DFT results

Q: What does DFT-r2SCAN give for the H(i) defect in skutterudite As12PrRu4 (remark: 4f moments left out)?
A: The binding energy (BE) of one additional H atom is -0.28 eV, the volume change on inserting one H atom is 4.3 Å^3 and the net cell magnetic moment change ΔM for one added H atom is 0.00 μB.